Compound & Space group & Case & Functional & Remark & Substitutional energy [eV] \\
\hline
Ga$_3$Al$_4$P$_6$As & Cm & point defect Pb$_{Ga}$ (site 1 of 3), substitution level 1/9 & PET-OMat-S (machine-learned potential) & - & 1.80 \\
Nb$_3$TiC$_2$Sn$_2$ & P3m1 & point defect Al$_{Sn}$ (next to 6 Nb and 6 Sn), substitution level 1/8 & MACE-MPA-0 (machine-learned potential) & - & -0.21 \\
fergusonite YNbO$_4$ & - & point defect Sr$_{Y}$, substitution level 1/8 & MACE-MPA-0+D3(BJ) (machine-learned potential) & - & 2.92 \\
In$_3$AlAsSb$_3$ & Pmm2 & point defect Ge$_{Al}$, substitution level 1/4 & SevenNet-l3i5 (machine-learned potential) & - & 0.94 \\
Mg$_2$CrMn$_3$S$_8$ & R-3m & point defect As$_{S}$ (next to 1 Mg and 3 Mn), substitution level 1/16 & r2SCAN+rVV10 & - & 1.57 \\
TiPtCu$_4$ & F-43m & point defect Sc$_{Ti}$, substitution level 1/4 & r2SCAN+SOC & - & -0.72 \\
tetragonal SrTiO3 & I4/mcm & Li substituting for Ti, 1 in 8 & r2SCAN+rVV10 & - & 10.79 \\
ScIr$_2$In & Fm-3m & point defect Mg$_{In}$, substitution level 1/8 & r2SCAN+SOC & doubtful: it includes the strain energy of another functional's geometry & -0.44 \\
Cu$_2$SnS$_3$ & Cc & point defect Pb$_{Cu}$ (site 2 of 2), substitution level 1/12 & MACE-MPA-0 (machine-learned potential) & - & 0.86 \\
Mn2CoGa & F-43m & Mg substituting for Ga, 1 in 8 & MACE-MPA-0 (machine-learned potential) & - & 1.35 \\
V3S4 & P63/m & C substituting for S (4-fold site), 1 in 16 & r2SCAN meta-GGA & - & 3.19 \\
ordered VCl$_{1.5}$Br$_{1.5}$ & P-62m & point defect Mn$_{V}$, substitution level 1/6 & DFT-LDA & doubtful: it includes the strain energy of another functional's geometry & 1.63 \\
BaCu$_2$P$_4$ & Fddd & point defect As$_{P}$, substitution level 1/24 & GAM & doubtful: it includes the strain energy of another functional's geometry & 0.33 \\
Rb$_2$H$_2$SeO$_2$Cl$_4$ & Cmc2$_1$ & point defect F$_{O}$ (3-fold site), substitution level 1/8 & DFT (PBEsol) & - & -0.05 \\
CdHgSSe & Pm & Zn substituting for Cd (site 1 of 2), 1 in 8 & r2SCAN+rVV10 & - & -0.24 \\
Sr$_3$GaSb$_3$ & P2$_1$/c & point defect Cd$_{Ga}$ (site 1 of 2), substitution level 1/8 & HSE06 hybrid DFT & doubtful: it includes the strain energy of another functional's geometry & 0.49 \\
TiPtNiZn & I-4m2 & point defect Ta$_{Ti}$, substitution level 1/8 & vdW-DF3-opt1 & doubtful: it includes the strain energy of another functional's geometry & 1.09 \\
LiLa$_2$FeO$_6$ & R-3 & point defect F$_{O}$, substitution level 1/24 & DFT (PBEsol) & not the ground state & -1.74 \\
Ta$_2$NbW$_3$C$_6$ & Cm & point defect Hf$_{W}$ (site 2 of 3), substitution level 1/6 & PET-OMAD-S (machine-learned potential) & - & 0.65 \\
Ti$_4$GaC$_2$S & P-6m2 & point defect Hg$_{Ga}$, substitution level 1/4 & rev-vdW-DF2 & doubtful: it includes the strain energy of another functional's geometry & 0.79 \\
Zn2Cl3Br & Pmm2 & Cd substituting for Zn (next to 2 Br and 2 Cl), 1 in 8 & PBEsol+D3(BJ) & doubtful: it includes the strain energy of another functional's geometry & 0.35 \\
CrIr8 & I4/mmm & Au substituting for Ir (next to 1 Cr and 11 Ir), 1 in 24 & PET-MAD-S 1.6 (machine-learned potential) & - & 1.09 \\
In3Ga5P2As6 & P1 & Si substituting for In (site 3 of 3), 1 in 6 & r2SCAN+D3(BJ)-ATM & doubtful & 1.17 \\
BaGaSnH & P3m1 & point defect Sb$_{Sn}$, substitution level 1/9 & r2SCAN meta-GGA & doubtful & -0.15 \\
HfZrNb2Sn2 & I4mm & Al substituting for Sn (next to 4 Hf, 4 Nb and 1 Zr), 1 in 10 & PET-MAD-S 1.6 (machine-learned potential) & - & 0.04 \\
CrB-type TaB & - & point defect Nb$_{Ta}$, substitution level 1/14 & SevenNet-l3i5 (machine-learned potential) & - & 0.04 \\
Mg$_6$YAg$_4$ & P-6m2 & point defect Li$_{Mg}$ (4-fold site), substitution level 1/18 & SCAN & doubtful: it includes the strain energy of another functional's geometry & 0.10 \\
In$_5$AlP$_6$ & C2 & point defect Ge$_{P}$ (site 3 of 3), substitution level 1/18 & r2SCAN+SOC & doubtful: it includes the strain energy of another functional's geometry & 1.90 \\
CrFe$_4$Ir & F-43m & point defect Co$_{Ir}$, substitution level 1/4 & HSE06 hybrid DFT & - & 1.15 \\
Bi$_3$TeSe$_3$ & P2$_1$/m & point defect Pb$_{Bi}$ (next to 4 Se and 2 Te), substitution level 1/12 & r2SCAN+SOC & doubtful: it includes the strain energy of another functional's geometry & -0.60 \\
Ni$_2$Si$_3$ & P6$_3$/mmc & point defect Pt$_{Ni}$, substitution level 1/12 & vdW-DF2 & doubtful: it includes the strain energy of another functional's geometry & -0.22 \\
PbO & I4/m & point defect Li$_{Pb}$, substitution level 1/12 & PET-OMat-S (machine-learned potential) & doubtful: it includes the strain energy of another functional's geometry & -0.56 \\